Computed values

MnO2 [Fd-3m, cubic], neutral oxygen vacancy defect (Vac(O)), 24-atom supercell by r2SCAN+rVV10 (remark: not the ground state) → total spin magnetic moment of the cell 26 μ_B, maximum local spin moment 3.312 μ_B
Ba6HfO8 [Fm-3m, cubic], neutral barium self-interstitial (Ba(i)), 30-atom supercell by DFT-PBEsol (remark: doubtful: the moment doesn't fit the electron count, so bands are partly filled on this k-mesh) → total spin magnetic moment of the cell 1.555 μ_B, maximum local spin moment 0.124 μ_B
B2 CoFe [Pm-3m] by DFT-PBEsol → total spin magnetic moment of the cell 71.29 μ_B, maximum local spin moment 2.750 μ_B; vs experimental value: ordered moment = 2.9 μB (for Fe, ordered alloy, neutron diffraction and magnetometer)
scheelite-type ScVO4 [I41/a, tetragonal], niobium-for-scandium substitution (Nb(Sc)), 1-in-8 replacement by DFT-PBEsol → total spin magnetic moment of the cell 1.999 μ_B, maximum local spin moment 0.475 μ_B